Calculated properties

formula, case, functional, remark, "common logarithm of the forward reaction rate coefficient (per second, from the adsorbed state) at 250 °C"
"methylated amorphous SiO2 (a model of SiOCH), with 2.8 Si-CH3 and 1.4 OH per nm², carrying the product of O-H* + Ru(tmm)(CO)3 → O-Ru(CO)3(tmm·H)*", "reaction Ru(CO)3(tmm·H)* + H2 → Ru(CO)2(tmm·H)(H2)* + CO, 1.45 nm² cell, gas at 10 Pa", transition-state theory on rev-vdW-DF2//r2SCAN+rVV10, not checked against measurements; a lower path may exist; one patch of a glass that a learned potential made; the precursor's own reaction is doubtful; the slab may have a lower form; with estimated vibrations, -5.6